Q: What does r²SCAN give for an O atom (bonded to 3 In and 1 Ga; to 3 In without the defect; 2.74 Å from the defect) at interstitial H (charge -1; as H on metal; nearest metals Ga at 1.8 Å, In at 1.9 Å, Ga at 2.7 Å, Zn at 3.0 Å and In at 3.1 Å) in amorphous InGaZnO₄ (remark: such values missed their lab check; a learned potential made the glass; usually not the lowest form at this charge; the sign means little, as η is near 1)?
A: The C_Q (e²qQ/h) of ¹⁷O is 3.46 MHz and the asymmetry parameter η of the electric field gradient tensor is 0.97.